Calculated properties

| compound | method | remark | result |
|---|---|---|---|
| Σ9 (221)[1-10] symmetric tilt grain boundary in rock-salt ZrN | RPBE | not checked against measurements | σGB (grain boundary energy) 1.965 J m-2 |
| Σ25 (534)[11-2] symmetric tilt grain boundary in fcc Rh | r2SCAN meta-GGA | this method missed its lab check | grain boundary formation energy 1.33 J m-2; excess volume per unit area 0.25 Å |
| the Σ29 (730)[001] symmetric tilt grain boundary in bcc W | r2SCAN meta-GGA | this method missed its lab check | grain boundary formation energy 2.956 J m-2; excess volume per unit area 0.32 Å |
| (311) twin boundary in rutile SnO2 | HSE06 hybrid DFT | not checked against measurements | σGB (grain boundary energy) 1.028 J m-2 |